DFT results

| crystal | case | method | remark | lowest-energy removal cost among the sites examined, any ligands taken off the surface [eV] |
|---|---|---|---|---|
| S/Ge(100), coverage 6.3 S nm⁻², adsorbed on the clean p(2×2) buckled-dimer reconstruction | removal of one surface atom as Ge(g), surface area of 1.28 nm² per cell | RPBE//r²SCAN+rVV10 | not checked against measurements; a rebuilt layer, which a real surface needn't reach; an upper bound | 3.92 |